DFT results

| Crystal | Space group | System | expt. | Theory | Result |
|---|---|---|---|---|---|
| YAg9Bi2 | C2/m | - | - | r2SCAN | lattice parameter a 9.774 Å; lattice constant b 5.643 Å; c 9.717 Å |
| MnFeBr4 | R-3m, No. 166 | Cl-for-Br substitution (next to 3 Mn), 1 in 16 | - | r²SCAN+rVV10 | lattice parameter a 3.770 Å; c 37.36 Å; avg. dopant–NN distance (3 neighbors) 2.546 Å; change in cell volume per atom -0.279 % |
| orthorhombic perovskite strontium hafnium oxide | Pnma, No. 62 | Se-for-O substitution (site 1 of 2), 1 in 24 | - | HSE06 | lattice parameter a 5.782 Å; lattice constant b 8.499 Å; c 5.778 Å; avg. dopant–NN distance (2 neighbors) 2.513 Å; change in cell volume per atom 4.011 % |
| orthorhombic magnesium germanium nitride | Pna2_1, No. 33 | Bi-for-Ge substitution, 1 in 8 | - | HSE06 | lattice parameter a 5.602 Å; lattice constant b 6.641 Å; c 5.229 Å; avg. dopant–NN distance (4 neighbors) 2.184 Å; change in cell volume per atom 3.953 % |
| Ba2AgO3 | Immm | Pb substituting for Ag, 20% Pb | - | r2SCAN | lattice parameter a 3.775 Å; lattice constant b 4.350 Å; c 13.55 Å; avg. dopant–NN distance (4 neighbors) 2.292 Å; change in cell volume per atom 2.010 % |
| Pt2SnSi2 | P6_3/mmc, No. 194 | Al-for-Sn substitution, 1 in 8 | - | r2SCAN | lattice parameter a 4.043 Å; c 12.33 Å; avg. dopant–NN distance (6 neighbors) 2.715 Å; change in cell volume per atom -0.944 % |
| Li2ZnSi | P-3m1 | Al substituting for Zn, 1 in 18 | - | r2SCAN | lattice parameter a 4.190 Å; c 8.228 Å; avg. dopant–NN distance (3 neighbors) 2.439 Å; change in cell volume per atom 0.208 % |
| alpha-cristobalite GeO2 | P41212 | - | a = 4.99, c = 7.06 Å (α-cristobalite type); GeO2 (α, tetragonal, P42/mnm): density = 6.239 g/cm³ (293 K) | HSE06 | lattice parameter a 5.098 Å; c 7.218 Å; theoretical density 3.705 g cm⁻³; mean nearest-neighbour distance 1.736 Å; average distance from O to its 2 nearest neighbors 1.737 Å |
| WC-type molybdenum monocarbide | - | - | a = 2.898, c = 2.809 Å (γ, x-ray diffraction) | r2SCAN | lattice parameter a 2.915 Å; c 2.821 Å |
| Zr4ZnC2Bi | P-6m2, No. 187 | - | - | r2SCAN | lattice parameter a 3.391 Å; c 14.38 Å |
| stannite CZGS | - | vanadium-for-Cu substitution, 1 in 10 | - | r2SCAN | lattice parameter a 5.304 Å; c 10.72 Å; avg. dopant–NN distance (4 neighbors) 2.280 Å; change in cell volume per atom 1.856 % |
| ZrWN2 | P-6m2, No. 187 | O-for-N substitution (next to 2 W and 3 Zr), 1 in 16 | - | r2SCAN | lattice parameter a 3.654 Å; c 4.421 Å; avg. dopant–NN distance (5 neighbors) 2.208 Å; change in cell volume per atom 0.193 % |
| cobalt monosilicide | R-3m, No. 166 | - | CoSi (B20, P213): density = 6.5 g/cm³ | r2SCAN | lattice parameter a 3.906 Å; c 4.782 Å; theoretical density 6.860 g cm⁻³; mean nearest-neighbour distance 2.391 Å; average distance from Si to its 8 nearest neighbors 2.392 Å |
| antiperovskite Ti3InN | - | Ge-for-In substitution, 12.5% Ge | - | PBEsol | lattice parameter a 4.138 Å; avg. dopant–NN distance (12 neighbors) 2.815 Å; change in cell volume per atom -0.796 % |
| Sc2SbSe | R-3m, No. 166 | Bi-for-Sc substitution, 1 in 14 | - | r2SCAN | lattice parameter a 4.034 Å; c 20.00 Å; avg. dopant–NN distance (6 neighbors) 3.092 Å; change in cell volume per atom 2.792 % |
| Co7Pd3Ni2 | Amm2 | - | - | PBEsol | lattice parameter a 8.170 Å; lattice constant b 2.576 Å; c 13.21 Å |